r²SCAN+rVV10//rev-vdW-DF2 gives the dissociation of adsorbed CH<sub>2</sub>CH into adsorbed CH<sub>2</sub> and CH on the Al-terminated Al<sub>3</sub>Ta(110) surface (remark: not checked against measurements) a reaction energy E<sub>rxn</sub>, non-interacting separate adsorbates of 0.14 eV. optB88-vdW//rev-vdW-DF2 predicts that the reaction RhO(MeCp)* → Rh(MeCp)* + O* on Rh(111) (remark: this method puts whole depositions too far uphill) has a reaction energy E<sub>rxn</sub>, non-interacting separate adsorbates of -0.26 eV. r²SCAN+rVV10//rev-vdW-DF2 gives the elementary step CNCO* + * → CN* + CO* on Ru(10-15) (remark: not checked against measurements) a reaction energy E<sub>rxn</sub>, non-interacting separate adsorbates of -1.76 eV. RPBE//rev-vdW-DF2 gives NH<sub>2</sub>NH* → NH<sub>2</sub>N* + H* on the Mo/N-terminated β-Mo<sub>2</sub>N(001) surface (remark: not checked against measurements) a reaction energy E<sub>rxn</sub>, non-interacting separate adsorbates of -0.02 eV. PBE0-D3(BJ) on r²SCAN+rVV10 geometries gives the reaction Si-Si + H2O → Si-OH + H-Si of one molecule with one Si-Si bond in a-Si:H with 10 at.% H (H<sub>12</sub>Si<sub>108</sub> model) (lowest located in a site search for this bond type) (remark: the same calculation in r2SCAN+rVV10 missed its lab check on reaction energies; a learned potential made the glass; some cells of the glass have a lower form; includes a settling of the glass itself) an energy change on reaction, starting from the free gas and the gas-free glass (negative when favoured) of -1.89 eV. rev-vdW-DF2 predicts that the dissociation of adsorbed HF into adsorbed F and H on Co(0001) (remark: not checked against measurements) has a reaction energy E<sub>rxn</sub>, non-interacting separate adsorbates of -0.89 eV. rev-vdW-DF2//r²SCAN+rVV10 predicts that the reaction O-H* + Hf(NMe2)4 → O-Hf(NMe2)3* + HNMe2 (Hf(NMe2)4 = tetrakis(dimethylamido)hafnium) on OH-terminated amorphous TiO<sub>2</sub> (4.1 OH nm⁻²) (simulation cell cross-section 1.46 nm²) (remark: not checked against measurements; one patch of a glass that a learned potential made) has an energy change of reaction from isolated reactants to adsorbed products of -2.90 eV, a ΔE<sub>rxn</sub> (separated reactants → separated products) of -1.65 eV and a desorption energy of the gaseous by-product of 1.25 eV. rev-vdW-DF2 on r²SCAN+rVV10 geometries predicts that the reaction Si-CH3 + HF → Si-F + CH4 of one molecule with one Si-CH3 bond in porous methylated silica glass (SiCOH) containing two CH3 groups per three Si (modeled by Si<sub>27</sub>C<sub>18</sub>O<sub>45</sub>H<sub>54</sub>) (single typical site: bond length 1.83 Å, Si under attack with 3 O and 1 C neighbors, departing C with 3 H and 1 Si neighbors and angles to the bond of 110°, 110° and 112°) (remark: the same calculation in r2SCAN+rVV10 missed its lab check on reaction energies; the glass is a bond-switching model) has an E(reacted glass) + E(gas-phase by-product) − E(pristine glass) − E(gas-phase reactant) of -1.42 eV. rev-vdW-DF2//r²SCAN+rVV10 predicts that the reaction O-H* + AlCl3 → O-AlCl2* + HCl at a full inhibitor layer of (dimethylamino)trimethylsilane (bound by SiMe3(NMe2) + H* → SiC3H9* + C2H7N; 0.7 per nm²) on methylated amorphous SiO2 (a model of SiOCH), with 2.8 Si-CH3 and 1.4 OH per nm² (1.45 nm² cell) (remark: not checked against measurements; one patch of a glass that a learned potential made; the slab may have a lower form) has a ΔE<sub>rxn</sub> (separated reactants → separated products) of 0.65 eV. optB88-vdW//rev-vdW-DF2 gives the reaction cyclo[C(CH2CH3)(SiH3)CHCHCHCH]* → cyclo[C(CH2CH3)(SiH2)CHCHCHCH]* + H* on Ru/Si-terminated CsCl-type RuSi(110) (remark: not checked against measurements) a reaction energy E<sub>rxn</sub>, non-interacting separate adsorbates of -0.04 eV. optB88-vdW//rev-vdW-DF2 predicts that the reaction COOH* → CO2* + H* on Cu(111) (remark: not checked against measurements) has a reaction energy E<sub>rxn</sub>, non-interacting separate adsorbates of -0.52 eV. RPBE//rev-vdW-DF2 predicts that the reaction TiI4* + SiI3* → TiI3* + SiI4* on Si-terminated C49-TiSi2(021) (axes a < c < b) (remark: this method puts whole depositions too far uphill; the surface itself rearranges; an adsorbate has partly split) has a reaction energy E<sub>rxn</sub>, non-interacting separate adsorbates of 0.30 eV.